## a-InGaZnO₄:O_i, mean over sites
HSE06 (relaxed in HSE06) results
remark: a learned potential made the glass; not checked against measurements, and a related check on crystals missed
(-1/0) defect level below the bottom of the conduction band: 0.63 eV
(-2/-1) defect level below the bottom of the conduction band: 1.44 eV
(-2/0) defect level above the top of the valence band: 1.50 eV
(-1/0) defect level above the top of the valence band: 1.91 eV
(-2/-1) defect level above the top of the valence band: 1.11 eV